tetragonal Ca₅Zn₄In in P4/mmm
functional: DFT (r2SCAN)
imaginary part of the interband dielectric function at 0.5 eV: 37
imaginary part of the interband dielectric function at 0.75 eV: 12
imaginary part of the interband dielectric function at 1 eV: 7.4
imaginary part of the interband dielectric function at 1.25 eV: 5.3
imaginary part of the interband dielectric function at 1.5 eV: 6.1
imaginary part of the interband dielectric function at 2 eV: 10

rhombohedral MnTi(PO₄)₂ in R3
functional: r2SCAN+U
bulk modulus K: 121 GPa

W3Cr13 in Amm2
functional: DFT (r2SCAN)
D(E_F) with spin-orbit interaction: 0.16 per eV per atom
atomization energy per atom with SOC: 4.14 eV atom⁻¹

Ba4CaZr5O15 in P4/mmm
functional: DFT (r2SCAN)
bandgap pressure coefficient α_P: 12.4 meV/GPa
calculated V(dE_g/dV): -2.03 eV
bulk modulus: 164 GPa